| Crystal | Space group | System | Method | Mean outward shift of the defect site's first shell of neighbours [Å] | Largest shift of a host atom [Å] |
|---|---|---|---|---|---|
| ordered In$_{0.6}$Ga$_{0.4}$P$_{0.4}$Sb$_{0.6}$ | C2 | neutral gallium vacancy, calculated in a cell of 30 atoms | r2SCAN | -0.300 | 0.386 |
| HfNiP | Pnma | neutral phosphorus vacancy, calculated in a cell of 24 atoms | r2SCAN | -0.049 | 0.183 |